formula & space group & system & theory & remark & result \\
\hline
a-InGaZnO (In:Ga:Zn = 5:1:6) & - & O atom (bonded to 3 In and 1 Zn; 3.21 Å from the defect) at interstitial H (charge +1; as a hydroxyl; nearest metals Zn at 2.5 Å, In at 2.5 Å, Ga at 2.6 Å, Zn at 2.7 Å and Zn at 3.0 Å) & DFT (r2SCAN) & not checked against measurements; a learned potential made the glass; includes a lasting rearrangement of the glass; without the cell's charged background, about 0.2 eV higher per unit of positive charge; with the core hole its sign may differ & initial-state oxygen 1s core-electron binding energy minus its mean value in the film without defects 0.59 eV; defect-induced initial-state shift in the O 1s binding energy of the same atom -0.01 eV \\
bare (110)-oriented tungsten surface & - & ordered monolayer of the phosphonic acid C12H11O3P (R-PO(OH)2 → RPO3H* + ½ H2, R = biphenyl-4-yl), Γ = 4.04 molecules nm⁻², 2/cell & optB88-vdW on rev-vdW-DF2 geometries & not checked against measurements & energy of reaction per attached molecule starting from the unfunctionalised substrate and the gas (negative if downhill) -3.67 eV \\
gas-phase reaction Se(NEt2)2 → Se(NEt2) + NEt2 & - & - & a collision-limit estimate on PBE0-D3(BJ) & not checked against measurements & upper-bound log10 k(p→∞) at 200 °C, with k in s⁻¹ 2.9; upper-bound log10 k(p→∞) at 300 °C, with k in s⁻¹ 5.9; upper-bound log10 k(p→∞) at 400 °C, with k in s⁻¹ 8.0 \\
surface reaction cyclo[CH(SiH)CHCHCHCH](ads) → Cp(ads) + SiH(ads) on tetragonal MoSi2(112) with Si termination & - & - & r2SCAN+rVV10//rev-vdW-DF2 & the same calculation in rev-vdW-DF2 missed its lab check; the surface itself rearranges; the saddle has no imaginary mode on a rigid slab & activation energy from the adsorbed reactant 0.67 eV \\
Ca substituting for Ga at the 180° domain wall on (10-10) in wurtzite GaN & - & zigzag IDB*, defect charge -1 e, 1 defect/99 Å² of domain wall & PBEsol on r2SCAN+rVV10 geometries & not checked against measurements; uncorrected for its images' field, which can attract the wall & defect–domain-wall binding energy (positive = attractive) 0.195 eV; absolute difference in defect energy between the two domains 0.000 eV \\
gaseous Ag(N2) & - & name: (dinitrogen)silver & binary-encounter-Bethe (BEB) theory on Hartree-Fock orbitals with an ωB97M-V threshold & not checked against measurements; Hartree-Fock's electronic state may differ from DFT's & electron-impact ionisation rate coefficient for Maxwellian electrons at kT = 2 eV 7.6e-16 m³/s; electron-impact ionisation rate coefficient for Maxwellian electrons at kT = 3 eV 3.5e-15 m³/s; electron-impact ionisation rate coefficient for Maxwellian electrons at kT = 5 eV 1.5e-14 m³/s; electron-impact ionisation rate coefficient for Maxwellian electrons at kT = 10 eV 6e-14 m³/s \\
gaseous GaMe3(PMe3) & - & name: trimethyl(trimethylphosphine)gallium & ωB97M-V//ωB97X-D3(BJ) & - & E(cation, optimized) − E(cation, neutral geometry) -1.09 eV \\
ZrO2 & Pca21 & interstitial Ni & DD-RSH-CAM & a lower state may be missing; this method missed its lab check on levels & full width at half maximum of the emission band at 300 K for hole capture at charge +1 0.81 eV \\
a-InGaZnO (In:Ga:Zn = 2:2:1) & - & In atom (with a share of the trapped electrons; neighbours O at 2.15, 2.17, 2.19 and 2.30 Å; nearest metal In at 2.91 Å; 2.95 Å from the defect) at interstitial H (charge -1; as a hydroxyl; nearest metals Zn at 2.5 Å, Ga at 2.5 Å, In at 2.8 Å, Zn at 2.8 Å and In at 3.0 Å) & r2SCAN ΔSCF & not checked against measurements; a learned potential made the glass; metals trap two of the electrons, and in HSE06 such forms are almost never as stable as charge +1; without the cell's charged background, about 0.2 eV higher per unit of positive charge & indium 3d core-level binding energy minus its mean value in the film without defects -0.16 eV \\
interstitial H in non-crystalline In2O3 & - & realization no. 7 of the 180-atom cell & DFT (r2SCAN) & a learned potential made the glass; not checked against measurements; the RPA puts such levels lower in energy; corrected for the glass's own relaxation & E_CBM − ε(+1/-1) for the lowest-energy site at each q (hydride only at q = -1) -1.62 eV; E_CBM − ε(+1/-1), each charge state in its own ground-state site -1.06 eV \\
gas-phase reaction TiHBr3 → TiBr2 + HBr & - & - & PBE0-D3(BJ) & not checked against measurements; the saddle lies below the separated products; the functionals disagree widely; the products need a change of spin & enthalpy of activation, ΔH‡, at T = 298 K for one step 199.2 kJ mol⁻¹; single-step entropy of activation, ΔS‡, at 298 K and 1 bar 26 J/(mol K) \\
β-ZrF4(100) & - & reaction Zr* + 4 F* + Hdmae(g) → Zr vacancy + ZrF3(dmae)(g) + HF(g) (dmae = 2-dimethylaminoethoxide) at a top Zr atom (originally bonded to 6 F), 1.54 nm² cell & RPBE//r2SCAN+rVV10 & r2SCAN+rVV10 missed its lab check on which materials etch & overall ΔE per removed atom 0.83 eV \\